DFT results

With LAK on r2SCAN geometries, we obtain for an O atom (bonded to 3 In; 3.03 Å from the defect) at an O vacancy (charge +2; the missing O was bonded to 2 In and 1 Zn; nearest metals In at 2.1 Å, In at 2.4 Å, Zn at 2.7 Å, Ga at 3.1 Å and Zn at 3.4 Å) in amorphous In-Ga-Zn oxide (In:Ga:Zn = 2:1:2) (remark: such values missed their lab check; a learned potential made the glass) a quadrupole coupling C_Q of ¹⁷O of 4.61 MHz.
Calculations on CH3F adsorbed on Ir(111), with a quarter layer of O in fcc hollows (2×2) (coverage 0.98 per nm², intact) with r2SCAN+rVV10 in VASP (remark: not checked against measurements) yield an adsorption energy (negative if bound) of -0.48 eV.
Calculations on wurtzite AlN with Lu on 8.33% of the cation sites ((0001) film at -3% biaxial strain, one quasi-random Al44Lu4N48 cell, lowest unconstrained path found for polarization reversal in 48 formula units) with HSE06 on r2SCAN+rVV10 geometries (remark: not checked against measurements) yield a switching barrier of 77.2 meV per formula unit.
Calculations on the reaction Hf-O + H2 → Hf-H + H-O of one molecule with one Hf-O bond in amorphous phase of HfO2 (at one representative 2 Å Hf–O bond, attacked Hf coordinated by 5 O, leaving O by 4 Hf at 102°, 108° and 123° to that bond) with transition-state theory on r2SCAN+rVV10 (remark: not checked against measurements; a learned potential made the glass; other bonds change too; the search is unsure in glasses with a metal; includes the molecule's move from another atom, where it may react more easily; rough, as the saddle's unstable mode wasn't resolved; the attacked bond doesn't fully break; a higher saddle may lie on the way; no tunnelling or back reaction) yield a log10 of the rate constant in s⁻¹ (once the molecule is beside the bond, 400 °C) of 7.4 and a log10 of the rate constant in s⁻¹ (once the molecule is beside the bond, 900 °C) of 9.6.
Calculations on P_Te at the ISF on the (111) plane in ZnTe (zinc telluride) (F-43m, no. 216) (q = -1) with r2SCAN meta-GGA yield a Bader charge of P (on the site nearest the fault plane) of -0.88 e, a distance from P to its nearest atom (on the site nearest the fault plane) of 2.325 Å, a Bader charge of P (far from the fault) of -0.88 e and a distance from P to its nearest atom (far from the fault) of 2.321 Å.
With transition-state theory on ωB97M(2)//PBE0-D3(BJ), we obtain for the gas-phase reaction P(NMe2)3 + HF → PF(NMe2)2 + HNMe2 (remark: not checked against measurements; the barrier from the reactants' complex may be much higher) a log10 of the rate per molecule in s⁻¹ under 100 Pa of the co-reactant (200 °C) of -4.9, a log10 of the rate per molecule in s⁻¹ under 100 Pa of the co-reactant (300 °C) of -3.6 and a log10 of the rate per molecule in s⁻¹ under 100 Pa of the co-reactant (400 °C) of -2.7.
With DFT-LDA, we obtain for wurtzite-type AlN with magnesium substituted on 25% and tantalum on 12.5% of the cation sites ((0001)-oriented film at -1% biaxial strain, single Al30Mg12Ta6N48 special quasirandom structure, lowest unconstrained polarization-switching path found for 48 formula units) (remark: not checked against measurements) a switching barrier of 64.4 meV per formula unit.
Calculations on As on Si's site in 3C-SiC (F-43m) (charge +1, no free-carrier scattering, 1e20 defects/cm³) with r2SCAN + T-matrix and Boltzmann transport (remark: this method missed its lab check on dopants that give free carriers; the defect's scattering is probably a little low; may not be converged in the phonon mesh) yield a reduction of the lattice thermal conductivity at 300 K of 47 % and an added thermal resistivity at 300 K of 1.8 m K/kW.
Calculations on the etch step (*Ge)2(*SiH)SiF + HF(g) → (*Ge)(*SiH)SiF2 + *GeH (HF breaking the Si-Ge back bond; Ge in place of two of the site's Si neighbours) on silicon (100)-(2×1) with a single hydrogen on each dimer atom (in-plane supercell area: 1.18 nm2) with transition-state theory on r2SCAN+rVV10 (remark: this method missed its lab check on barriers) yield a log10 of the rate of crossing the barrier in s⁻¹ (from the gas at 1 Torr, per free site, 25 °C) of -14.6, a log10 of the rate of crossing the barrier in s⁻¹ (from the gas at 1 Torr, per free site, 250 °C) of -7.1, a log10 of the rate of crossing the barrier in s⁻¹ (from the gas at 1 Torr, per free site, 600 °C) of -3.0, a log10 of the rate constant of crossing the barrier in s⁻¹ (from the adsorbed state, 25 °C) of -10.8, a log10 of the rate constant of crossing the barrier in s⁻¹ (from the adsorbed state, 250 °C) of -1.0 and a log10 of the rate constant of crossing the barrier in s⁻¹ (from the adsorbed state, 600 °C) of 4.3.
With r2SCAN meta-GGA, we obtain for a regular Si-Si bond with added O near the interface of nitrided SiO2 on Si(001) (1.2 Å from interface 1 on the Si side) (remark: one site in one model; not checked against measurements) a passivation reaction energy (negative if exothermic) exchanging atoms with O2 molecules (Fermi level at mid-gap of Si) of -4.50 eV and a passivation reaction energy (negative if exothermic) from H2O, releasing H2 (Fermi level at mid-gap of Si) of -2.02 eV.
With rev-vdW-DF2, we obtain for the reaction H2* + Cl* → HCl* + H* on Cu(111) a H-H distance in the transition state (breaking bond) of 1.08 Å, a H-Cl distance in the transition state (forming bond) of 1.59 Å, a magnitude of the transition state's imaginary frequency (rigid slab) of 866 cm-1, a net Bader charge on the adsorbate in the transition state of -0.46 e and a zero-point correction to the forward barrier of -0.05 eV.
Calculations on a Zn atom (bonded to 4 O; 2.45 Å from the defect) at an O vacancy holding one H (charge -1; as H on metal; the missing O was bonded to 1 In and 3 Zn; nearest metals Zn at 1.5 Å, Zn at 1.7 Å, Zn at 1.8 Å, Zn at 2.6 Å and Zn at 2.9 Å) in amorphous oxide of In and Zn in the atomic ratio 1:3 with r2SCAN meta-GGA (remark: not checked against measurements; a learned potential made the glass; metals trap two of the electrons, and in HSE06 such forms are almost never as stable as charge +1; without the cell's charged background, about 0.2 eV higher per unit of positive charge; with the core hole its sign may differ) yield an initial-state Zn 1s binding-energy shift (relative to its element's mean in the defect-free film) of -0.36 eV and an initial-state Zn 1s binding-energy shift (relative to the same atom without the defect) of 0.00 eV.